DFT results

Formula, Space group, System, Method, Remark, Vacuum work function [eV]
NbTa3V, C2/m, "(010) slab, 9.1 Å film", DFT (r2SCAN), -, 4.8
HfS2Se2Ta, C2/m, "sheet, 1 layer", MS0, doubtful, 5.1